Computed values

the surface reaction cyclo[CCHCHCHCHCH](a) → CHCHCHCHCHC(a) on the Ni(111) facet was studied in optB88-vdW//rev-vdW-DF2 (remark: not checked against measurements), where its reaction energy with each species adsorbed separately equals 0.17 eV.

A defect pair of N-site O and a missing N atom in AlN (charge -2, atom: N with 4 Al at 1.83 to 1.91 Å, 3.2 Å from the defect) was studied in HSE06 ΔSCF on r²SCAN geometries (remark: such values missed their lab check), where its N 1s core-level binding energy shift from the defect-free crystal equals -1.44 eV.

Within DFT-r2SCAN, cleavage along a (111) plane doped with Mg at Rh sites in Rh [#225] (Mg coverage 4.0 atoms nm⁻² or 1 per 4 primitive 1×1 cells of the plane, no net cell charge, cut through a 2.19 Å interlayer gap, Mg embedded in the bulk before separation) is found to have a QTAIM atomic charge q(Mg) of 1.56 e, a closest Mg-Rh contact of 2.687 angstrom and a dilation normal to the plane of the sheet of 0.06 angstrom.

A Cl interstitial in MgO (ground-state configuration along the migration path) was studied in DFT-r2SCAN (remark: not checked against measurements), where its trace of the relaxation volume tensor for q = +1, E$_F$ at the VBM equals 27.7 Å3 and its Ω$_{rel}$ for q = +1 with E$_F$ at the conduction-band minimum equals 37.6 Å3.